First-principles data

perovskite SrTiO3 with 1 Hf for Ti in 4 formula units ((111) film at -2% biaxial strain, space group P1) was studied in DFT-PBEsol (remark: not checked against measurements; for one orientation of the dopants), where its theoretical band gap Eg equals 2.12 eV. (In, Sb) co-doped anatase TiO2 (4 In_Ti + 4 Sb_Ti in 8 f.u.) (most stable configuration found, cell and ions fully relaxed, I-4m2 symmetry) was studied in HSE06 on r2SCAN+rVV10 geometries (remark: not checked against measurements), where its theoretical band gap Eg equals 2.98 eV. Within HSE06 on r2SCAN+rVV10 geometries, Pca2₁ ZrO2 with Y on 6.25% and Ta on 6.25% of the cation sites (0 GPa, Zr28Y2Ta2O64 quasirandom supercell, single configuration) (remark: not checked against measurements) is found to have a theoretical band gap Eg (counting any defect levels) of 5.27 eV. lutetium- and tantalum-codoped HfO2, space group Pbcn (No. 60), cation-site fractions 12.5% Lu and 12.5% Ta (0 GPa, Hf24Lu4Ta4O64 quasirandom supercell, single configuration) was studied in HSE06 on r2SCAN+rVV10 geometries (remark: not checked against measurements), where its theoretical band gap Eg (counting any defect levels) equals 5.80 eV. charge-compensated Sr-doped tetragonal Hf0.5Zr0.5O2 (P42/nmc) with Sr on 3.12% of cation sites and vacancies on 1.56% of O sites (polar-phase (001) in-plane lattice, ε∥ = -1%, this phase in its lowest-energy epitaxial orientation, single quasirandom Zr16Hf15SrO63 supercell) was studied in DFT-PBEsol (remark: not checked against measurements), where its theoretical band gap Eg (counting any defect levels) equals 4.01 eV. charge-compensated V-doped monoclinic ZrO2 (P21/c) with V on 12.5% of the metal sites and metal vacancies on 3.12% of the metal sites (0 GPa, Zr27V4O64 quasirandom supercell, single configuration) was studied in HSE06 on r2SCAN+rVV10 geometries (remark: not checked against measurements), where its theoretical band gap Eg (counting any defect levels) equals 3.65 eV. Within DFT-r2SCAN, wurtzite AlN with Sr on 8.33% of the cation sites and Ge on 8.33% of the cation sites (stress-free, one quasi-random Al40Sr4Ge4N48 cell) (remark: the same calculation in HSE06 missed its lab check) is found to have a theoretical band gap Eg (counting any defect levels) of 2.72 eV. zinc blende GaN with Si on 6.25% of the cation sites and compensating vacancies on 2.08% of the cation sites (stress-free, one quasi-random Ga44Si3N48 cell) was studied in DFT-PBEsol (remark: the same calculation in HSE06 missed its lab check), where its theoretical band gap Eg (counting any defect levels) equals 0.93 eV. orthorhombic ZrO2 (Pbcn, nonpolar) doped with 12.5 cation% Sc and 6.25 anion% F (0 GPa, Zr28Sc4O60F4 quasirandom supercell, single configuration) was studied in HSE06 on r2SCAN+rVV10 geometries (remark: not checked against measurements), where its theoretical band gap Eg (counting any defect levels) equals 6.13 eV. Within DFT (LDA), polar orthorhombic (Pca21) Hf0.5Zr0.5O2 with Ca on 3.12% of the cation sites, compensating vacancies on 1.56% of the O sites and uncompensated vacancies on 3.12% of the O sites (stress-free, one quasi-random Zr16Hf15CaO61 cell) (remark: not checked against measurements) is found to have a theoretical band gap Eg (counting any defect levels) of 0.91 eV. Within HSE06 on r2SCAN+rVV10 geometries, Sr2TiO4:Sn (Ruddlesden-Popper structure, 1 Sn in place of Ti per 4 f.u.) (space group P4/m, zero stress) (remark: not checked against measurements) is found to have a theoretical band gap Eg of 3.54 eV. planar-constrained hexagonal h-Al0.67Sc0.33N with 8.33% of the cations replaced by Y (lattice-matched in plane to wurtzite (0001), biaxially strained by +2%, one SQS supercell (Al28Sc16Y4N48)) was studied in HSE06 on r2SCAN+rVV10 geometries (remark: this method missed its lab check), where its theoretical band gap Eg (counting any defect levels) equals 2.21 eV.